First-principles data

Co$_{3}$NiSi$_{8}$ (No. 65), (001) plane strained biaxially by +1%, remaining dimensions unchanged / GFN1-xTB (tight binding) / E(ε) − E(0) 2.661 meV atom⁻¹ / average in-plane stress (σ$_{xx}$ + σ$_{yy}$)/2 (tensile > 0) 2.939 GPa
La$_{2}$Au$_{3}$Sb (No. 25) / PBE / atomic volume 26.0 A^3/atom
IrNi$_{3}$Ge$_{2}$Si$_{2}$ (No. 6) / PBE / atomic volume 13.7 A^3/atom
ScNbSn4 (I422) / optB88-vdW (remark: doubtful: it includes the strain energy of another functional's geometry) / heat of formation -0.03 eV per atom